First-principles data

compound	space group	method	result
LuZrRu6B	F-43m	r2SCAN	total magnetic moment per atom 0.00 μ_B/atom
Tl4CdTe3	I4/mcm	r2SCAN+rVV10	volumetric mass density 8.95 g cm⁻³; cohesive energy 2.62 eV atom⁻¹; DOS at the Fermi level 0.05 per eV per atom